First-principles data

We ran optB88-vdW on BaPbBO3Br (P3) (remark: doubtful: the cell and its end members may not have kept one structure) and found that its enthalpy of mixing ΔH_mix from the P321 end members Pb2BO3Br and Ba2BO3Br is -31.54 meV atom⁻¹.